Simulation summary

Crystal, Symmetry, System, Method, Remark, ΔE_sub [eV]
KYIn2Cl6, R3, "Tl substituting for In (site 2 of 2), 1 in 6", r²SCAN+rVV10, doubtful: it relaxed to a cell whose proportions differ from the given one's by over 8%, -0.54
Mo3Ni, "Pm-3n, #223", "tantalum incorporated on the molybdenum sublattice, substituted fraction x = 1/24", r²SCAN+SOC, -, -0.23
In2NP, "P3m1, #156", "arsenic incorporated on the nitrogen sublattice (site 1 of 3), substituted fraction x = 1/9", DFT-PBEsol, -, -0.79
Cu5Sn, "F-43m, #216", "cadmium incorporated on the tin sublattice, substituted fraction x = 1/4", LAK, doubtful: it includes the strain energy of another functional's geometry, -0.14
LiMoS2, "P-1, #2", "selenium incorporated on the sulfur sublattice (site 3 of 4), substituted fraction x = 1/24", BEEF-vdW, doubtful: it includes the strain energy of another functional's geometry, 0.62
HfS4Sn, "C2/m, #12", "bismuth incorporated on the tin sublattice, substituted fraction x = 1/6", rev-vdW-DF2, doubtful: it includes the strain energy of another functional's geometry, 0.49
ordered In0.6Ga0.4P, "Cm, #8", "cadmium incorporated on the indium sublattice (site 1 of 3), substituted fraction x = 1/9", PBEsol+D3(BJ), doubtful: it includes the strain energy of another functional's geometry, 1.02
GaS, "R-3m, #166", "tellurium incorporated on the sulfur sublattice, substituted fraction x = 1/26", rVV10, -, 1.12